With DFT (r2SCAN), we obtain for Ba3Co2Sn7 (Cmmm) an EFG Vzz (Co) of -5.86 ×10²¹ V/m², an asymmetry parameter of the electric field gradient at Co of 0.69, a Co quadrupolar coupling constant CQ (absolute value) of 59.6 MHz and a frequency of the uppermost Co NQR line of 12.1 MHz.
With r²SCAN+U, we obtain for Li₅Ni₃O₁₀Ti₂ (P-1) an EFG Vzz (Ti) of 2.15 ×10²¹ V/m², an asymmetry parameter of the electric field gradient at Ti of 0.78, a Ti quadrupolar coupling constant CQ (absolute value) of 12.8 MHz and a frequency of the uppermost Ti NQR line of 2.57 MHz.
Calculations on Cu₃Ga₄InSr₂ (P-4m2) with DFT (r2SCAN) yield an EFG Vzz (Sr) of 2.65 ×10²¹ V/m², an asymmetry parameter of the electric field gradient at Sr of 0.44, a Sr quadrupolar coupling constant CQ (absolute value) of 19.6 MHz, a frequency of the uppermost Sr NQR line of 3.21 MHz, an EFG Vzz (In) of -5.06 ×10²¹ V/m² and an asymmetry parameter of the electric field gradient at In of 0.00.
With DFT (r2SCAN), we obtain for Al₄MnNi₁₅ (P4/mmm) an EFG Vzz (Mn) of 0.16 ×10²¹ V/m², an asymmetry parameter of the electric field gradient at Mn of 0.00, a Mn quadrupolar coupling constant CQ (absolute value) of 1.29 MHz and a frequency of the uppermost Mn NQR line of 0.386 MHz.
With r²SCAN+rVV10, we obtain for C₁₁H₁₄ClNO₃S (P-1) an EFG Vzz (N) of -8.63 ×10²¹ V/m², an asymmetry parameter of the electric field gradient at N of 0.42, a N quadrupolar coupling constant CQ (absolute value) of 4.27 MHz, a frequency of the uppermost N NQR line of 3.65 MHz, an EFG Vzz (S) of 5.38 ×10²¹ V/m² and an asymmetry parameter of the electric field gradient at S of 0.12.
Calculations on C₅H₅AuClOP (Fdd2) with r²SCAN+rVV10 yield an EFG Vzz (P) of -4.41 ×10²¹ V/m², an asymmetry parameter of the electric field gradient at P of 0.21, an EFG Vzz (O) of 14.8 ×10²¹ V/m², an asymmetry parameter of the electric field gradient at O of 0.67, an O quadrupolar coupling constant CQ (absolute value) of 9.18 MHz and a frequency of the uppermost O NQR line of 2.56 MHz.
Calculations on C₈H₅NOS₂ (Pna2₁) with r²SCAN+rVV10 yield an EFG Vzz (O) of -12.5 ×10²¹ V/m², an asymmetry parameter of the electric field gradient at O of 0.28, an O quadrupolar coupling constant CQ (absolute value) of 7.72 MHz, a frequency of the uppermost O NQR line of 2.28 MHz, an EFG Vzz (N) of -8.97 ×10²¹ V/m² and an asymmetry parameter of the electric field gradient at N of 0.22.
With DFT (r2SCAN), we obtain for As₄Ba₃Li₄ (Immm) an EFG Vzz (Li) of 0.083 ×10²¹ V/m², an asymmetry parameter of the electric field gradient at Li of 0.21, a Li quadrupolar coupling constant CQ (absolute value) of 0.080 MHz and a frequency of the uppermost Li NQR line of 0.041 MHz.
Calculations on TaPd2Pt4 (C2/m) with DFT (r2SCAN) yield an EFG Vzz (Ta) of 6.59 ×10²¹ V/m², an asymmetry parameter of the electric field gradient at Ta of 0.91, a Ta quadrupolar coupling constant CQ (absolute value) of 505 MHz, a frequency of the uppermost Ta NQR line of 98.5 MHz, an EFG Vzz (Pd) of -3.68 ×10²¹ V/m² and an asymmetry parameter of the electric field gradient at Pd of 0.94.
With DFT (r2SCAN), we obtain for Ca₃Ga₄In₂ (C2/m) an EFG Vzz (In) of 9.25 ×10²¹ V/m², an asymmetry parameter of the electric field gradient at In of 0.38, an In quadrupolar coupling constant CQ (absolute value) of 173 MHz and a frequency of the uppermost In NQR line of 28.4 MHz.
With DFT (r2SCAN), we obtain for ScZr2Ru4Ga (R-3m) an EFG Vzz (Sc) of 0.63 ×10²¹ V/m², an asymmetry parameter of the electric field gradient at Sc of 0.00, a Sc quadrupolar coupling constant CQ (absolute value) of 3.33 MHz, a frequency of the uppermost Sc NQR line of 0.714 MHz, an EFG Vzz (Zr) of 0.76 ×10²¹ V/m² and an asymmetry parameter of the electric field gradient at Zr of 0.00.
Calculations on CaMg2Cu2Sn2 (R-3m) with DFT (r2SCAN) yield an EFG Vzz (Sn) of 3.85 ×10²¹ V/m² and an asymmetry parameter of the electric field gradient at Sn of 0.00.